Simulation summary

When Ge substituting for In (Ge(In)) in wolframite TaInO4 (1 in 4) is calculated with r2SCAN+rVV10, the substitution energy is 2.52 eV.
When Al substituting for Zr (site 2 of 2) in Zr2Ta2WC5 (Cm) (1 in 6) is calculated with r2SCAN+SOC (remark: doubtful: it includes the strain energy of another functional's geometry), the substitution energy is 2.89 eV.
When Hf substituting for La (Hf(La)) in La2SrS2F4 (No. 139) (1 in 10) is calculated with r2SCAN meta-GGA, the substitution energy is 3.60 eV.
We ran DFT-LDA on Zn substituting for Al (Zn(Al)) in Al2YLa (No. 225) (1 in 16) (remark: doubtful: it includes the strain energy of another functional's geometry) and found that its substitution energy is 0.16 eV.
When Ru substituting for Co (site 2 of 2) in CaCo2P2 (P3221) (1 in 12) is calculated with DFT (PBEsol), the substitution energy is 0.42 eV.
When Sb substituting for Sn (Sb(Sn)) (site 1 of 2) in ZnSn2Mg3O6 (No. 6) (1 in 4) is calculated with PET-OMAD-S+D3(BJ) (machine-learned potential) (remark: doubtful: the cell isn't fully relaxed), the substitution energy is 1.49 eV.
When Zr substituting for Ti (Zr(Ti)) (site 2 of 2) in NbTi4HfN6 (No. 123) (1 in 16) is calculated with DFT (PBEsol), the substitution energy is 0.17 eV.
When Ge substituting for In (Ge(In)) (site 1 of 5) in AlIn5P4Sb2 (No. 1) (1 in 20) is calculated with HSE06 hybrid DFT (remark: doubtful: it includes the strain energy of another functional's geometry), the substitution energy is 0.91 eV.
We ran DFT (PBEsol) on Ta substituting for Ti (site 1 of 4) in Ti5Mo3 (Pmm2) (1 in 20) and found that its substitution energy is -0.08 eV.
When Cu substituting for Mg (Cu(Mg)) in MgB4 (No. 62) (1 in 8) is calculated with r2SCAN meta-GGA, the substitution energy is 1.94 eV.
We ran r2SCAN meta-GGA on Ta substituting for Ca (Ta(Ca)) (4-fold site) in Pd2Ca5 (No. 2) (1 in 20) and found that its substitution energy is 2.33 eV.
When Sn substituting for Al (site 2 of 3) in In2Al3P3As2 (Imm2) (1 in 15) is calculated with DFT-LDA (remark: doubtful: it includes the strain energy of another functional's geometry), the substitution energy is 1.83 eV.
We ran PET-MAD-S 1.6 (machine-learned potential) on Au substituting for Cd (site 2 of 3) in Cd5HgO6 (C2/m) (1 in 15) and found that its substitution energy is 3.06 eV.
When Zr substituting for Y (next to 3 P and 3 Te) in Y8P3Te4Se (R-3m) (1 in 16) is calculated with DFT (PBEsol), the substitution energy is 1.02 eV.
We ran r2SCAN meta-GGA on Mn substituting for Ti (site 1 of 2) in Ti2Ir2Co2GaAl (P-4m2) (1 in 8) and found that its substitution energy is 0.96 eV.
When Sn substituting for Si (Sn(Si)) in orthorhombic inverse perovskite Sr3SiO (1 in 8) is calculated with DFT (PBEsol), the substitution energy is -0.82 eV.
When As substituting for O (As(O)) (site 3 of 5) in K2MgH4Cr2O10 (No. 2) (1 in 20) is calculated with DFT (PBEsol), the substitution energy is 5.49 eV.
We ran PBEsol+D3(BJ) on Sb substituting for Ga (Sb(Ga)) in ZB GaAs (1 in 16) (remark: doubtful: it includes the strain energy of another functional's geometry) and found that its substitution energy is 2.44 eV.
When Nb substituting for Hf (Nb(Hf)) in Cu4IrHf (No. 216) (1 in 4) is calculated with r2SCAN+SOC, the substitution energy is 0.73 eV.
We ran r2SCAN meta-GGA on Ga substituting for Al (Ga(Al)) in Al2Cu2Ca (No. 139) (1 in 10) and found that its substitution energy is -0.04 eV.
When Hg substituting for Al in Ir7Al (Fm-3m) (1 in 4) is calculated with DFT-LDA (remark: doubtful: it includes the strain energy of another functional's geometry), the substitution energy is 2.85 eV.
When Hf substituting for Y (Hf(Y)) in PdYGe2 (No. 11) (1 in 8) is calculated with r2SCAN+SOC (remark: doubtful: it includes the strain energy of another functional's geometry), the substitution energy is 1.86 eV.
When Ru substituting for Ga (Ru(Ga)) in alpha-GaAgO2 (No. 166) (1 in 7) is calculated with HSE06 hybrid DFT (remark: doubtful: it includes the strain energy of another functional's geometry), the substitution energy is 2.45 eV.
We ran PET-OMat-S (machine-learned potential) on Ga substituting for Si (Ga(Si)) in Al3Fe2Si (No. 227) (1 in 4) and found that its substitution energy is 0.96 eV.
When Pd substituting for Cu (Pd(Cu)) in CuHf4P (No. 124) (1 in 4) is calculated with r2SCAN meta-GGA, the substitution energy is -1.00 eV.
We ran SevenNet-0 (machine-learned potential) on V substituting for Mo (next to 6 Ge and 4 Si) in WMo2Ge3Si3 (Cm) (1 in 6) and found that its substitution energy is 0.48 eV.
We ran r2SCAN+D3(BJ) on Lu substituting for Hf (Lu(Hf)) in cubic Hf3N4 (1 in 24) and found that its substitution energy is 1.28 eV.
When In substituting for Si (In(Si)) (6-fold site) in Sn2GeSi3N8 (No. 12) (1 in 6) is calculated with r2SCAN meta-GGA, the substitution energy is 3.60 eV.
When Pd substituting for Mg (Pd(Mg)) in akimotoite (MgSiO3) (1 in 8) is calculated with DFT (PBEsol), the substitution energy is 6.64 eV.
We ran DFT (PBEsol) on Hf substituting for Ta in KTaO3 (C2/m) (1 in 6) (remark: doubtful: two programs disagree under PBEsol) and found that its substitution energy is 1.09 eV.
When Si substituting for Ga (Si(Ga)) (5-fold site) in Al4Ga3CuBa2 (No. 21) (1 in 9) is calculated with HSE06 hybrid DFT, the substitution energy is 0.22 eV.
We ran r2SCAN meta-GGA on Al substituting for Cu (Al(Cu)) in CuKF3 (No. 221) (1 in 7) and found that its substitution energy is -7.73 eV.